Computed values

compound & symmetry & case & theory & remark & result \\
\hline
α-aluminum(III) oxide & #167 & P substituting for Al, charge -1, spin 1/2, about C3 symmetry, nucleus: Al with 6 O at 1.87 to 1.98 Å, 3.18 Å from the atom with the most spin & HSE06 & - & e²qQ/h of ²⁷Al 2.38 MHz; asymmetry of the EFG tensor 0.00; Voronoi atomic spin population ρ 0.009 electrons; PAW-sphere s spin population of the atom -0.001 electrons; p contribution to the site's PAW-sphere spin magnetisation -0.001 electrons; d-projected spin magnetization within the atom's PAW sphere 0.001 electrons \\
wurtzite aluminium nitride & #186 & C substituting for N neighboring an Al vacancy, charge -1, spin 1/2, about Cs symmetry, nucleus: Al with 4 N at 1.80 to 1.91 Å, 3.79 Å from the atom with the most spin, mean of 2 alike & PBEsol on HSE06 geometries & this charge is never the stable one & e²qQ/h of ²⁷Al -7.62 MHz; Voronoi atomic spin population ρ 0.000 electrons \\